Simulation summary

Within HSE06 ΔSCF on r2SCAN+rVV10 geometries, a Fe atom (bonded to 10 C) of gaseous bis(cyclopentadienyl)iron (FeCp2) (free gas-phase molecule) (remark: less sure for a transition metal in a compound) is found to have a XPS chemical shift of Fe 2p3/2 vs. Fe bonded to 5 C in Fe(CO)5(g) of -2.56 eV.